Calculated properties

1. gas-phase silylation reaction NbBr5 + SiHCl3 → Nb(SiCl3)Br4 + HBr: ωB97X-D3(BJ) Nb-Br distance (reacting bond in the first reactant) 2.45 Å, Nb-Br Mayer bond order (reacting bond in the first reactant) 1.16, Hirshfeld charge on the Nb in the first reactant 0.61 e, H-Si distance (reacting bond in the second reactant) 1.47 Å, H-Si Mayer bond order (reacting bond in the second reactant) 0.94